First-principles data

Cu3SbP4O16 (Pm, no. 6) was studied in r2SCAN, where its formation energy per atom equals -1.73 eV per atom.